DFT results

- TlGd2CuS4 (thallium gadolinium copper sulfide) (Cmcm): DFT-r2SCAN computed band gap 1.1 eV
- Ag2P2O5F2 (C2/c): DFT-HSE06 computed band gap 3.9 eV
- NbCoB (niobium cobalt boride) (P21/m): DFT-r2SCAN computed band gap 0.0 eV
- Ra3AmTa2O9 (radium americium tantalum oxide) (P-3m1): DFT-HSE06 computed band gap 0.5 eV
- Ba4LuRe2O12 (R-3m): DFT-HSE06 computed band gap 0.2 eV
- Cs3In2PuBr9 (cesium indium plutonium bromide) (C2/m): DFT-HSE06 computed band gap 0.0 eV
- Tl2Cr2US6 (C2/m): DFT-HSE06 computed band gap 1.5 eV
- Sb2OS2 (Cmc21): DFT-HSE06 computed band gap 1.1 eV
- ordered CdTe0.75S0.25 (Pmn21): DFT-HSE06 computed band gap 1.6 eV
- Tl2Sn3Te4 (thallium tin telluride) (C2/m): DFT-HSE06 computed band gap 0.1 eV
- Ti2WC3 (titanium tungsten carbide) (C2/m): DFT-r2SCAN computed band gap 0.0 eV
- Fr2NbCl6 (francium niobium chloride) (Fm-3m): r²SCAN+rVV10 computed band gap 0.5 eV
- K4U3ZrSe8 (R-3m): DFT-HSE06 computed band gap 0.0 eV
- HoPSe2S2 (P-1): DFT-HSE06 (remark: 4f levels left out) computed band gap 2.6 eV
- CsK2VBr8 (cesium potassium vanadium bromide) (P2/m): r²SCAN+rVV10 computed band gap 0.0 eV
- Fe5Si3 (iron silicide) (Cmmm): DFT-r2SCAN computed band gap 0.0 eV [expt.: Fe5Si3 (P63/mcm): band gap 0 eV (metallic, no gap)]